First-principles data

## V3Fe2SiC3 in P4/mmm
r²SCAN results
computed band gap: 0.00 eV

## LiSbF6 in R-3
GGA-PBE results
bulk modulus: 12 GPa

## Mn2NiCu2 in I4/mmm, double counting: fixed, kelvin: 600
PBEsol+DMFT at 600 K with a fixed double counting results
magnetic ions' share of the states at the poorer edge of the gap by DMFT, taken as 0 if there is no gap or a wide band sets it: 0.0 %

## EuMgGa in Pnma
r²SCAN results
shear modulus: 24.4 GPa
Young's modulus: 61 GPa

## Li2ZnGeS4 in I-4
DD-RSH-CAM with spin-orbit coupling results
computed excess of the least direct gap over the band gap by DD-RSH-CAM: 0.06 eV

## HgSi2O4 in P6/mmm
r²SCAN+rVV10 results
shear modulus: 28 GPa
Young's modulus: 70 GPa

## Th3Co2Si7 in Cmmm
r²SCAN results
net magnetic moment: 0.00 μB per atom

## NpRh3 in Pm-3m
GGA-PBE results
formation energy: -0.40 eV per atom

## neighborite (NaMgF3)
GGA-PBE results
net magnetic moment: 0.00 μB per atom

## KMnCl4 in P2_1/c
r²SCAN+U+rVV10 results
largest atomic moment: 3.78 μB
magnetisation: 0.29 T
lead of parallel spins over the best other order: 2 meV per magnetic atom

## Cs3PdH3 in P4/mmm
HSE results
computed band gap: 1.90 eV

## La3V4O12 in Pmmm
GGA-PBE results
bulk modulus: 187 GPa